formation of the La(SH)⁺/SH⁻ ion pair in electron collisions with free La(SH)₂ molecules
functional: PBE0-D3(BJ)//ωB97X-D3(BJ)
remark: not checked against measurements
thermodynamic threshold (T = 0 K): 7.23 eV

amorphous In-Ga-Zn-O (In:Ga:Zn = 1:1:4), O atom (bonded to 4 Zn at 1.96 to 2.07 Å), quenched sample no. 4, free of defects
functional: DFT-r2SCAN
remark: such values missed their lab check; a learned potential made the glass
¹⁷O quadrupolar coupling constant C_Q: 1.64 MHz
quadrupolar asymmetry parameter ηQ: 0.60